{"compound": "AgBiS2", "space_group": "Amm2", "method": "GGA-PBEsol", "density [g/cm³]": 7.206, "mean distance to the nearest neighbour [Å]": 2.619, "lattice constant a [Å]": 3.865, "lattice constant b [Å]": 3.656, "lattice constant c [Å]": 12.43, "mean distance from the Ag site to its 5 nearest neighbours [Å]": 2.675, "expt.": "AgBiS2 (phase not stated): density = 7.02 g/cm³ (300 K, X-ray density)"}
{"compound": "Pb2HfTaO6", "space_group": "#123", "method": "GGA-PBEsol", "density [g/cm³]": 10.66, "mean distance to the nearest neighbour [Å]": 2.188, "lattice constant a [Å]": 4.079, "lattice constant c [Å]": 8.144, "mean distance from the Ta site to its 6 nearest neighbours [Å]": 2.022}
{"compound": "PbBr2", "space_group": "P3m1", "method": "r2SCAN+rVV10", "density [g/cm³]": 5.784, "mean distance to the nearest neighbour [Å]": 3.041, "lattice constant a [Å]": 4.409, "lattice constant c [Å]": 18.78, "mean distance from the Br site to its 3 nearest neighbours [Å]": 3.042, "expt.": "PbBr2 (Pnma): density = 6.66 g/cm³ (given as specific gravity)"}
{"compound": "PbSi7C8", "space_group": "#156", "method": "GGA-PBEsol", "density [g/cm³]": 4.634, "mean distance to the nearest neighbour [Å]": 1.899, "lattice constant a [Å]": 3.152, "lattice constant c [Å]": 20.82, "mean distance from the Pb site to its 4 nearest neighbours [Å]": 2.157}
{"compound": "BaSrHfPbO6", "space_group": "#25", "method": "GGA-PBE", "density [g/cm³]": 7.677, "mean distance to the nearest neighbour [Å]": 2.236, "lattice constant a [Å]": 5.973, "lattice constant b [Å]": 6.003, "lattice constant c [Å]": 4.263, "mean distance from the Hf site to its 5 nearest neighbours [Å]": 2.070}
{"compound": "SnTe", "space_group": "#166", "method": "PBE+D3(BJ)", "density [g/cm³]": 6.350, "mean distance to the nearest neighbour [Å]": 2.951, "lattice constant a [Å]": 4.319, "lattice constant c [Å]": 23.92, "mean distance from the Sn site to its 6 nearest neighbours [Å]": 3.104, "expt.": "SnTe (cubic, Fm-3m): density = 6.45 g/cm³"}
{"compound": "LaNi2Sn2", "space_group": "#139", "method": "GGA-PBEsol", "density [g/cm³]": 8.107, "mean distance to the nearest neighbour [Å]": 2.675, "lattice constant a [Å]": 4.428, "lattice constant c [Å]": 10.31, "mean distance from the Sn site to its 5 nearest neighbours [Å]": 2.567, "expt.": "a = 4.461, c = 10.19 Å (CeAl2Ga2 type)"}
{"compound": "Au3In2Sb", "space_group": "#12", "method": "GGA-PBEsol", "density [g/cm³]": 12.40, "mean distance to the nearest neighbour [Å]": 2.843, "lattice constant a [Å]": 8.662, "lattice constant b [Å]": 5.236, "lattice constant c [Å]": 5.767, "β of the conventional cell [°]": 105.3}